## Y$_6$GeTe$_3$Se$_2$ (010) (space group C2/m), d$_{slab}$ = 6.2 Å
r2SCAN results
mean distance to the nearest neighbour: 2.876 Å
distance between the film's outermost nuclei: 4.633 Å
shortest distance between two atoms: 2.744 Å

## TiIr$_2$ (space group C2/m), silver substitutional on iridium ($\mathrm{Ag_{Ir}}$) (next to 7 Ir and 5 Ti), 1 in every 24 substituted
r2SCAN results
lattice constant a: 8.609 Å
lattice constant b: 3.892 Å
lattice constant c: 5.431 Å
mean distance from the doped site to its 12 nearest neighbours: 2.780 Å
change in volume per atom: 0.514 %

## Ta$_3$VN$_4$ (11$\bar{2}$0) (space group P$\bar{6}$m2), d$_{slab}$ = 5.8 Å
r2SCAN results
remark: doubtful
largest spin moment on one atom: 1.113 μB

## magnesium orthogermanate (Mg$_2$GeO$_4$) (space group Fd$\bar{3}$m), phosphorus substitutional on oxygen ($\mathrm{P_{O}}$), 1 in every 32 substituted
HSE06 results
computed widest gap near the Fermi level: 1.500 eV
computed gap between filled and empty levels: 0.809 eV
net spin moment of the cell: 1 μB
largest spin moment on one atom: 0.375 μB
lab value: Mg2GeO4 (spinel, Fd-3m): optical gap = 5.1 eV (film, spectroscopic ellipsometry)

## TiPt$_2$Ga (space group P6$_3$/mmc)
PET-OMat-S (machine-learned potential) results
bulk modulus: 179 GPa

## LaBi3 (space group I4/mmm), (100) surface, 11.8 Å film
HSE06 results
work function: 3.85 eV

## calcium fluoride hydride (CaHF) (space group F$\bar{4}$3m)
r2SCAN0 results
remark: doubtful: it includes the strain energy of another functional's geometry
energy of mixing from CaF2 and CaH2 in the Fm-3m structure: 12.45 meV/atom

## LiCl (space group F-43m), (110) surface, 7.7 Å film
LAK results
remark: doubtful: it includes the strain energy of another functional's geometry
surface energy: 0.32 J/m2

## B2 RuAl (space group Pm-3m), Pt substituting for Al, 1 in 16
HSE06 results
substitution energy: 1.88 eV

## Pt$_2$AgZn$_2$ (space group P4/mbm)
PBEsol results
bulk modulus: 167 GPa

## LaBS3 (space group P21/m), (100) surface, 10.0 Å film
TASK results
electron affinity: 3.25 eV

## Ag$_2$SnSe$_3$ (010) (space group Imm2), d$_{slab}$ = 6.3 Å
PBEsol results
remark: doubtful: the gap is so narrow that the bands may be crossed or inverted
computed band gap: 0.08 eV
lab value: bulk Ag2SnSe3 (phase not stated): band gap = 0.81 eV (293 K, photoelectric measurements)

## AgGeSeS$_2$ (space group C2/m), sheet, thickness of 2 layers
LDA results
density of states within about 0.2 eV of the Fermi level: 0.550 states/eV per atom

## Cs$_2$PdS$_2$ (010) (space group Immm), d$_{slab}$ = 11.0 Å
HSE06 results
ionization energy: 4.34 eV

## AuCu3In (space group Imma), (001) surface, 19.1 Å film
PBEsol results
surface energy: 1.35 J/m2

## InSnBi (11$\bar{2}$0) (space group P3m1), d$_{slab}$ = 8.5 Å
HSE06 results
computed band gap: 0.00 eV